Calculated properties

Within vdW-DF-cx, SrSn2P2 (strontium tin phosphide) in #166 is found to have a magnetic moment of 0.00 μB/atom.

Y4AsSe3 in I4/mmm was studied in G₀W₀@r2SCAN, where its lifetime of electrons at 2 eV by G0W0 equals 4.5 fs, its inelastic mean free path of electrons at 2 eV by G0W0 equals 2.4 nm, its inelastic mean free path of electrons at 5 eV by G0W0 equals 0.8 nm and its lifetime of holes at 2 eV by G0W0 equals 4.1 fs.

Within r2SCAN, the (101) surface plane of intermetallic Ca2Zn7Ga in #38 is found to have a surface energy of 0.96 J/m2.

The (20-21) surface of SrAg4Cd in P-6m2 was studied in PBEsol, where its surface energy equals 0.87 J/m2.

Within HSE06+D3, ZnIn2SnP4 (zinc indium tin phosphide) in #121 is found to have a formation energy of -0.26 eV/atom.

Within r2SCAN, Sc3OsC4 (scandium osmium carbide) in #71 is found to have a root-mean-square Fermi velocity of 4.47 10⁵ m/s, a plasma frequency along a of 2.81 eV, a plasma frequency along b of 5.11 eV and a plasma frequency along c of 1.93 eV.

The (210) surface plane of LuPdP (lutetium palladium phosphide) in #62 was studied in r2SCAN+rVV10, where its surface energy equals 1.35 J/m2.

Within HSE06 with independent particles, at long wavelengths, Tl2FeF5 (thallium iron fluoride) in #123 is found to have a long-wave birefringence by independent particles on HSE06's bands of 0.004 and a long-wave refractive index by independent particles on HSE06's bands of 1.69.

Within r2SCAN, intermetallic Ti2NbAl5 in #139 is found to have a phonon-limited resistivity at 300 K along the best direction in r2SCAN, with any correction for spin-orbit coupling of 29.57 μΩ cm.

Within r2SCAN, Zr3PtC (zirconium platinum carbide) in #63 is found to have a free path beyond which half of the heat is carried at 300 K by the Boltzmann equation in r2SCAN of 49.4 nm, a share of the heat-carrying phonons' scattering that is by four-phonon collisions at 300 K by the Boltzmann equation in r2SCAN of 3.9 % and a rise in the lattice thermal conductivity in r2SCAN at 300 K with one isotope of each element of 3.63 %.

Within derived from Berry phases for the Born charges (r2SCAN+U), Zn3ScMo2O8 (zinc scandium molybdenum oxide) in #2 is found to have a largest principal Born charge of Mo of 5.70 e.

Within r2SCAN, D024 ZrPt3 is found to have a density of 17.25 g/cm³, an energy above competing phases of -139 meV/atom, a cohesive energy of 6.80 eV/atom and a states at Fermi level of 0.11 per eV per atom.